GaAlO3 in Pm-3m (keeping the InAlO3 lattice) was studied in MACE-MPA-0 (machine-learned potential), where its polycrystalline longitudinal sound velocity equals 7.170 km/s, its v_t (polycrystal) equals 3.895 km/s and its elastic-constant Debye temperature T_D equals 592.4 K.

Within PET-MAD-S 1.6 (machine-learned potential), Na2CdGe in F-43m is found to have a polycrystalline longitudinal sound velocity of 3.535 km/s, a v_t (polycrystal) of 1.989 km/s and an elastic-constant Debye temperature T_D of 238.0 K.